Computed values

## Sn3Ge6Si5 [R3m]
PET-MAD-S 1.6 (machine-learned potential) results
VRH shear modulus G: 35.30 GPa
Hill-averaged Young's modulus: 89.44 GPa
elastic stiffness constant C11: 114.0 GPa
elastic stiffness constant C12: 40.88 GPa
elastic stiffness constant C13: 33.88 GPa
elastic stiffness constant C33: 130.0 GPa